Calculated properties

| Crystal | Case | Method | Remark | Result |
|---|---|---|---|---|
| Al(N(CH3)2)3 adsorbed on Al/Ni-terminated NiAl(110) precovered with 2.4 Me-amd per nm² | 1.64 nm² cell, Me-amd: N,N'-dimethylacetamidinate | rev-vdW-DF2 | this method missed its lab check on clean surfaces | ΔE_ads (negative for stable adsorption) -1.41 eV; ΔΔE_ads vs. clean surface (positive = weaker binding) 1.16 eV |
| dissociation of adsorbed Si2H6 into adsorbed SiH3SiH2 and an adsorbed H atom on Si-terminated MnP-type RhSi(011) (axes b < a < c) | - | r2SCAN+rVV10//rev-vdW-DF2 | the same calculation in rev-vdW-DF2 missed its lab check; further bonds break past the saddle | forward barrier E_a,fwd, referenced to the adsorbed reactant 0.01 eV; saddle-point energy with respect to the gaseous reactant -1.04 eV |
| adsorbate-free Cu(111) | gain peak (mostly the C-H stretch of CH bonded to two C) in the infrared difference spectrum (after less before, reacting groups only, field normal to the surface, 20 cm-1 line width) of the step aniline → NHPh* + H* (aniline dissociates at a bond to H), 0.9 nm² surface cell | r2SCAN+rVV10 | not checked against measurements; the product may have lower forms | increase in I_IR per cell, reported as one line of the same peak amplitude 1.5 km/mol |
| diffusion of N along the Mo(110)–TiN(111) coincidence boundary, TiN being Ti-terminated | 14:13 surface unit cells, twist angle 0.8°, in-plane strain in TiN of 0.2% and -2.7% | PBEsol | the same calculation in r2SCAN missed its lab check; an idealized interface | E_a along [-111], with any defect formation energy included 2.24 eV; E_a along [1-12], with any defect formation energy included 2.24 eV; change in diffusion activation energy from bulk to boundary (direction of lowest activation energy) 1.45 eV; difference between grain-boundary and bulk activation energies plus segregation energy (lowest-barrier direction) -1.30 eV |